DFT results

According to PBEsol ΔSCF on r2SCAN geometries, a Mo atom (bonded to 1 H at 1.85 Å and 10 Mo at 2.62 to 3.16 Å; bonded to the added H; 2.0 Å into the electrode from the electrode's outer plane) at interstitial H (3.3 Å into the electrode from the electrode's outer plane) in a stack of Mo(110)/a-Al2O3/Mo(110) stack with 6.2 extra O atoms per nm² (remark: atoms' shifts narrowly missed their lab check; one small model of the interface; the stack has a lower, rebuilt form) has a Mo 3d5/2 core-electron binding energy (CEBE) from the Fermi level, with one-line calibration to experiment of 228.11 eV, a Mo 3d binding energy shift with respect to the average peak position within the electrode without the defect of -0.02 eV, a molybdenum 3d chemical shift excluding final-state screening, referred to the average photoemission line inside the electrode when the defect is not present of 0.02 eV and a ΔEB(Mo 3d), final-state component, with zero at the mean line inside the electrode of the defect-free stack of -0.04 eV.
At the RPBE ΔSCF on r2SCAN+rVV10 geometries level, a surface Mo atom (bonded to 10 Mo, and to Br and Ti of the adsorbate; 0.1 Å above the adsorbate-free surface's top heavy atom; one of 2 alike) beside intact adsorbed TiBr4 on pristine Mo(110) (surface coverage 0.89 nm⁻²) (remark: its lab check passed, but had no case like this; partly dissociated, with a bond stretched by over 18%; at best metastable, as a reacted form is lower) shows an EB(Mo 3d5/2) (EF = 0, calibrated to one experimental line) of 227.79 eV and a Mo 3d5/2 chemical shift referenced to the substrate's own Mo 3d5/2 line of -0.11 eV.